Simulation summary

HISS gives a defect pair of a missing O atom and a missing O atom (VO–VO) in HZO (HfZrO4) [Pc] (O site with Hf×2, Zr×2 at ⟨d⟩ = 2.19 Å plus O site with Hf×2, Zr×2 at ⟨d⟩ = 2.19 Å, spin moment 1 μB at q = +1, 0 μB at q = 0, metastable configuration for q = +1) a ΔQ (+1/0) of 2.72 amu^½ Å and a peak atomic displacement for the +1/0 charge-state pair of 0.14 angstrom.
r²SCAN ΔSCF predicts that a defect pair of a Mg substitutional on B and a N-on-B antisite (MgB–NB) in h-boron nitride [P63/mmc] (at the measured lattice, charge -1, atom: N with 3 N at 1.39 to 1.52 Å, part of the defect) (remark: such values missed their lab check) has a N 1s core-electron binding energy shift (ΔCEBE) relative to the pristine lattice of 2.05 eV, an initial-state contribution to the N 1s core-level shift relative to the perfect crystal of 2.34 eV and a final-state contribution to the N 1s core-level shift relative to the perfect crystal of -0.29 eV.